First-principles data

the aqueous equilibrium [Sn(C6H5O2)(H2O)2]⁺ ⇌ [Sn(C6H4O2)(H2O)2] + H⁺, ligand, in any protonation state: catecholate / r2SCAN-D4/SMD//B3LYP-D4 with no outer waters and a literature proton hydration energy (remark: the same calculation in ωB97M-V/SMD missed its lab check; the method's mean absolute error on like measurements is 4.0 log units) / ionisation constant pKa at 25 °C -1.3
solution-phase equilibrium [Ba(H3SiO4)(H2O)8]⁺ ⇄ [Ba(H2SiO4)(H2O)8] + H⁺ (solvent: water), ligand, in any protonation state: silicate / ωB97M-V/SMD//B3LYP-D4 with no outer waters and a literature proton hydration energy (remark: this method missed its lab check; the method's mean absolute error on like measurements is 4.1 log units) / ionisation constant pKa at 25 °C 15.0 / standard free energy of reaction (ΔG°_r, 25 °C) 85.4 kJ/mol
acid dissociation [Ni(C3H4N2)2(H2O)4]²⁺ ⇌ [Ni(C3H4N2)2(OH)(H2O)3]⁺ + H⁺ in water, ligand, in any protonation state: pyrazole / PBE0-D3(BJ)/SMD//B3LYP-D4 with no outer waters and a literature proton hydration energy (remark: the same calculation in ωB97M-V/SMD missed its lab check; the method's mean absolute error on like measurements is 4.1 log units) / ionisation constant pKa at 25 °C 10.5
acid dissociation [La(C2H6O7P2)(H2O)6]⁺(aq) ⇌ [La(C2H5O7P2)(H2O)5](aq) + H2O + H⁺(aq), ligand, in any protonation state: 1-hydroxyethane-1,1-diphosphonate / PBE0-D3(BJ)/SMD//B3LYP-D4 with 12 explicit outer waters (remark: the same calculation in ωB97M-V/SMD missed its lab check; the method's mean absolute error on like measurements is 2.2 log units) / ionisation constant pKa at 25 °C 5.4
aqueous acid–base equilibrium [Pt(C3H2O4)(H2O)2] ⇌ H⁺ + [Pt(C3H2O4)(OH)(H2O)]⁻, ligand, in any protonation state: malonate / PBE0-D3(BJ)/SMD//B3LYP-D4 with 12 explicit outer waters (remark: the same calculation in ωB97M-V/SMD missed its lab check; the method's mean absolute error on like measurements is 2.2 log units) / ionisation constant pKa at 25 °C 5.3
solution-phase equilibrium [Co(C3H2O4)(H2O)4]⁺ ⇄ [Co(C3H2O4)(OH)(H2O)3] + H⁺ (solvent: water), ligand, in any protonation state: malonate / PBE0-D3(BJ)/SMD//B3LYP-D4 with no outer waters and a literature proton hydration energy (remark: the same calculation in ωB97M-V/SMD missed its lab check; the method's mean absolute error on like measurements is 4.1 log units) / ionisation constant pKa at 25 °C 3.6
acid dissociation [Y(C2O4)(H2O)7]⁺(aq) ⇌ [Y(C2O4)(OH)(H2O)5](aq) + H2O + H⁺(aq), ligand, in any protonation state: oxalate / r2SCAN-D4/SMD//B3LYP-D4 with 12 explicit outer waters (remark: the same calculation in ωB97M-V/SMD missed its lab check; the method's mean absolute error on like measurements is 2.6 log units) / ionisation constant pKa at 25 °C 4.6
Ba(C6H4O2)(H2O)6(aq) + H2O = Ba(C6H4O2)(OH)(H2O)6⁻ + H⁺, ligand, in any protonation state: catecholate / r2SCAN-D4/SMD//B3LYP-D4 with no outer waters and a literature proton hydration energy (remark: the same calculation in ωB97M-V/SMD missed its lab check; the method's mean absolute error on like measurements is 4.0 log units) / ionisation constant pKa at 25 °C 16.4
aqueous acid–base equilibrium [MoO2(C2HO4)2(H2O)] ⇌ H⁺ + [MoO2(C2H2O4)(C2O4)(OH)]⁻, ligand, in any protonation state: oxalate / ωB97M-V/C-PCM//B3LYP-D4 with no outer waters and a literature proton hydration energy (remark: the same calculation in ωB97M-V/SMD missed its lab check) / ionisation constant pKa at 25 °C -9.0
the aqueous equilibrium [Mg(C2H7O7P2)(H2O)4]⁺ ⇌ [Mg(C2H6O7P2)(H2O)4] + H⁺, ligand, in any protonation state: 1-hydroxyethane-1,1-diphosphonate / ωB97M-V/SMD//B3LYP-D4 with 12 explicit outer waters (remark: this method missed its lab check; the method's mean absolute error on like measurements is 1.6 log units) / ionisation constant pKa at 25 °C -1.9 / standard free energy of reaction (ΔG°_r, 25 °C) -10.7 kJ/mol
the aqueous equilibrium [Ag(NO3)(H2O)3] ⇌ [Ag(NO3)(OH)]⁻ + 2 H2O + H⁺, ligand, in any protonation state: nitrate / PBE0-D3(BJ)/SMD//B3LYP-D4 with no outer waters and a literature proton hydration energy (remark: the same calculation in ωB97M-V/SMD missed its lab check; the method's mean absolute error on like measurements is 4.1 log units) / ionisation constant pKa at 25 °C 10.6